## tetragonal MnCo<sub>5</sub>Zn<sub>2</sub> intermetallic (I4/mmm)
DFT-PBEsol results
remark: without LO-TO splitting
ω<sub>max</sub>(Γ): 286 cm⁻¹

## rhombohedral HfTa<sub>2</sub>Nb<sub>2</sub> intermetallic (R-3m)
DFT-PBEsol results
remark: without LO-TO splitting
ω<sub>max</sub>(Γ): 173 cm⁻¹

## tetragonal tantalum tungsten nitride (TaWN) (P4/nmm)
DFT-PBEsol results
remark: without LO-TO splitting
ω<sub>max</sub>(Γ): 607 cm⁻¹

## tetragonal La<sub>2</sub>Pd<sub>2</sub>Sn intermetallic (P4/mbm)
DFT-PBEsol results
remark: without LO-TO splitting
ω<sub>max</sub>(Γ): 153 cm⁻¹

## tetragonal Pt<sub>3</sub>Pd<sub>2</sub> intermetallic (I4/mmm)
PET-OMat-S (machine-learned potential) results
remark: without LO-TO splitting
ω<sub>max</sub>(Γ): 193 cm⁻¹

## tetragonal MgSc<sub>3</sub>Pd<sub>2</sub> intermetallic (P4/mmm)
DFT-PBEsol results
remark: without LO-TO splitting
ω<sub>max</sub>(Γ): 286 cm⁻¹

## tetragonal Zr<sub>5</sub>Ru intermetallic (P4/mmm)
DFT-PBEsol results
remark: without LO-TO splitting
ω<sub>max</sub>(Γ): 220 cm⁻¹

## monoclinic zirconium titanium molybdenum carbide (ZrTiMo<sub>2</sub>C<sub>4</sub>) (C2/m)
SevenNet-l3i5 (machine-learned potential) results
remark: without LO-TO splitting
ω<sub>max</sub>(Γ): 720 cm⁻¹

## trigonal Ti<sub>4</sub>Nb<sub>3</sub>Pt<sub>2</sub> intermetallic (P-3m1)
DFT-PBEsol results
remark: without LO-TO splitting
ω<sub>max</sub>(Γ): 271 cm⁻¹

## Cd5Se4Te (I-4)
DFT-PBEsol results
remark: without LO-TO splitting
ω<sub>max</sub>(Γ): 189 cm⁻¹

## MgPtSn (P-62m)
PET-OMat-S (machine-learned potential) results
remark: without LO-TO splitting
ω<sub>max</sub>(Γ): 242 cm⁻¹

## tetragonal calcium aluminum selenide (CaAl<sub>2</sub>Se<sub>4</sub>) (I422)
PET-MAD-S 1.6 (machine-learned potential) results
remark: without LO-TO splitting
ω<sub>max</sub>(Γ): 435 cm⁻¹

## tetragonal CaSc<sub>4</sub>Ni<sub>5</sub> intermetallic (P4/mmm)
DFT-PBEsol results
remark: without LO-TO splitting
ω<sub>max</sub>(Γ): 303 cm⁻¹

## rhombohedral barium osmium fluoride (BaOsF<sub>6</sub>) (R-3)
SevenNet-l3i5+D3(BJ) (machine-learned potential) results
remark: without LO-TO splitting
ω<sub>max</sub>(Γ): 607 cm⁻¹

## Cs4PtO4 (C2/m)
DFT-PBEsol results
remark: without LO-TO splitting
ω<sub>max</sub>(Γ): 636 cm⁻¹

## monoclinic Mn<sub>2</sub>Ni<sub>4</sub>Zn<sub>3</sub> intermetallic (C2/m)
DFT-PBEsol results
remark: without LO-TO splitting
ω<sub>max</sub>(Γ): 261 cm⁻¹